## IrClBr$_2$ → IrClBr + Br (gas phase)
B2GP-PLYP-D3(BJ)//ωB97X-D3(BJ) results
remark: not checked against measurements
energy required to break the bond at T = 0 K: 2.14 eV

## In(AsH$_3$) → In + AsH$_3$ (gas phase)
ωB97M-V//ωB97X-D3(BJ) results
remark: not checked against measurements
energy required to break the bond at T = 0 K: -0.04 eV

## AlH$_2$Br → AlH$_2$ + Br (gas phase)
B2GP-PLYP-D3(BJ)//ωB97X-D3(BJ) results
remark: not checked against measurements
energy required to break the bond at T = 0 K: 4.39 eV

## gas-phase dissociation SiHMe2 → SiMe2 + H
PBE0-D3(BJ)//ωB97X-D3(BJ) results
remark: not checked against measurements
energy required to break the bond at T = 0 K: 2.89 eV

## gas-phase dissociation GeMe2(vinyl) → GeMe2 + C2H3
ωB97M-V//ωB97X-D3(BJ) results
remark: not checked against measurements; a structure keeps a stray imaginary mode
energy required to break the bond at T = 0 K: 2.40 eV

## gas-phase dissociation SiF(OMe)3 → Si(OMe)3 + F
r²SCAN-D4//ωB97X-D3(BJ) results
remark: not checked against measurements
energy required to break the bond at T = 0 K: 6.87 eV

## GeHI → GeH + I (gas phase)
ωB97M-V//ωB97X-D3(BJ) results
remark: not checked against measurements
energy required to break the bond at T = 0 K: 2.70 eV

## the gas-phase dissociation SiHBr3 → SiBr3 + H
r²SCAN-D4//ωB97X-D3(BJ) results
remark: not checked against measurements
energy required to break the bond at T = 0 K: 3.51 eV